Q: What does vdW-DF-cx give for a neutral O interstitial defect (O(i)) in CdCl2-type cadmium(II) bromide (Br-rich case, periodic cell with 36 atoms) (remark: doubtful: it includes the strain energy of another functional's geometry)?
A: The formation energy is 0.59 eV.

Q: What does PET-OMAD-S (machine-learned potential) give for a neutral vacant Nb site (Va(Nb)) (site 1 of 2) in ordered Ta0.25Nb0.75N (Imm2) (relative to the pure elements, supercell of 32 atoms)?
A: The formation energy is 1.51 eV.